DFT results

Ti2Ru2Co2ZnAl (No. 115) by GGA-PBEsol → density of states within about 0.2 eV of the Fermi energy 0.744 states/eV per atom, G_VRH 93.42 GPa, Young's modulus E in the Hill approximation 244.4 GPa, elastic stiffness coefficient c11 340.9 GPa, elastic stiffness coefficient c12 137.3 GPa, elastic stiffness coefficient c13 157.9 GPa
NiSn (No. 221) by DFT-LDA → density of states within about 0.2 eV of the Fermi energy 0.558 states/eV per atom, Fermi velocity averaged over the Fermi surface 6.063 10⁵ m/s
CoNiCu (No. 156), under 8 GPa by rSCAN → density of states within about 0.2 eV of the Fermi energy 0.917 states/eV per atom, Fermi velocity averaged over the Fermi surface 3.512 10⁵ m/s, near-EF spin polarization -69.39 %, maximum atom-resolved spin moment 1.916 μB
SnNi3S4 (No. 215) by TASK → density of states within about 0.2 eV of the Fermi energy 0.832 states/eV per atom
Mn2Al (No. 189) by AM05+SOC → density of states within about 0.2 eV of the Fermi energy 1.406 states/eV per atom, maximum atom-resolved spin moment 1.402 μB, largest magnitude of the atomic orbital moment μL 0.011 μB
InAlPBi (No. 156) by DFT-LDA → density of states within about 0.2 eV of the Fermi energy 0.243 states/eV per atom, Fermi velocity averaged over the Fermi surface 3.481 10⁵ m/s
Sc5Pt4Mg (No. 123) by GGA-PBEsol → density of states within about 0.2 eV of the Fermi energy 0.664 states/eV per atom
Zr3Fe2Cu (Cmmm), +1% biaxial strain in the (001) plane by r²SCAN → density of states within about 0.2 eV of the Fermi energy 0.590 states/eV per atom, energy relative to the unstrained structure 2.820 meV/atom, average in-plane stress (σxx + σyy)/2 (tensile > 0) 2.828 GPa